DFT results

Task: estimate the DFT-HSE06 result for tetragonal MgHgSnPbP4 [I-4, #82].
Answer: E_f -0.1 eV/atom

Q: What does WC give for SrCdO2 [P3121]?
A: The E_f is -2.0 eV/atom.